{"compound": "ordered W0.5Mo0.5Al", "space_group": "P4mm", "system": "(110) surface plane, slab thickness = 9.1 Å", "method": "r²SCAN+rVV10", "remark": "doubtful: it includes the strain energy of another functional's geometry", "surface energy [J/m²]": 2.29}
{"compound": "ScMnRuSi2", "space_group": "I-4m2", "system": "(100) surface plane, slab thickness = 3.9 Å", "method": "DFT-r2SCAN", "work function [eV]": 4.15}
{"compound": "Pt3Ni4", "space_group": "R3m", "system": "(11-20) surface, 4.0 Å film", "method": "DFT-PBEsol", "net magnetic moment [μB per atom]": 0.69}
{"compound": "CaRh2GaGe", "space_group": "I4mm", "system": "(100) surface plane, slab thickness = 4.2 Å", "method": "DFT-r2SCAN", "work function [eV]": 4.12}
{"compound": "MoRu7", "space_group": "P-6m2", "method": "PET-MAD-S 1.6 (machine-learned potential)", "volume [Å³ per atom]": 13.8}
{"compound": "D019 Ti3Sn", "space_group": "P6_3/mmc", "system": "magnesium replacing tin (Mg_{Sn}), site fraction 1/6", "method": "DFT (LDA)", "density of states within about 0.4 eV of the Fermi level [states/eV per atom]": 1.156}
{"compound": "ScNbRuRh", "space_group": "F-43m", "method": "DFT-PBEsol", "lowest optical phonon at the zone centre (negative if imaginary) [cm⁻¹]": 152.8}
{"compound": "HfTi4NbN6", "space_group": "P4mm", "system": "neutral niobium-on-titanium antisite (Nb_{Ti}) (site 1 of 4), supercell of 48 atoms", "method": "DFT-r2SCAN", "density of states within about 0.4 eV of the Fermi level [states/eV per atom]": 0.397}
{"compound": "PdAuNiSn2", "space_group": "P3m1", "system": "(11-20) surface plane, slab thickness = 8.7 Å", "method": "HISS", "calculated band gap [eV]": 0.00}
{"compound": "ordered Ge0.75Si0.25", "space_group": "P3m1", "system": "phosphorus replacing silicon (P_{Si}) (site 1 of 4), site fraction 1/12", "method": "DFT-PBEsol", "substitution energy [eV]": 0.33}
{"compound": "ScZnIn", "space_group": "P6_3mc", "system": "(11-20) surface plane, slab thickness = 8.9 Å", "method": "HISS", "remark": "doubtful: it includes the strain energy of another functional's geometry", "surface energy [J/m²]": 1.39}
{"compound": "NaBaScSi2O7", "space_group": "P2_1/m", "system": "nitrogen replacing oxygen (N_{O}) (site 1 of 5), site fraction 1/14", "method": "SevenNet-0 (machine-learned potential)", "substitution energy [eV]": 5.09}
{"compound": "NaAgGa2Te4", "space_group": "I-4", "method": "DFT-PBEsol", "density [g/cm³]": 5.120, "mean distance to the nearest neighbour [Å]": 2.687, "lattice constant a [Å]": 6.561, "lattice constant c [Å]": 11.76, "mean distance from Ag to its 4 nearest neighbours [Å]": 2.786, "mean distance from Na to its 4 nearest neighbours [Å]": 2.961}
{"compound": "Nb3WMo2", "system": "film with its surfaces parallel to the (001) planes, roughly 14 Å in thickness, a {110} face of the cubic parent, outermost molybdenum substituted with tantalum", "method": "MS0", "calculated band gap [eV]": 0.00}
{"compound": "MnFe4Co2", "space_group": "R3m", "system": "zinc replacing cobalt (Zn_{Co}) (site 1 of 2), 25% Zn-doped", "method": "r²SCAN+rVV10", "density of states within about 0.4 eV of the Fermi level [states/eV per atom]": 0.747, "spin polarisation near the Fermi level [%]": -59.01, "net spin moment of the cell [μB]": 34.91, "largest spin moment on one atom [μB]": 3.502}
{"compound": "ReW2Ni12", "space_group": "I4/m", "method": "HISS+SOC", "calculated band gap [eV]": 0.00}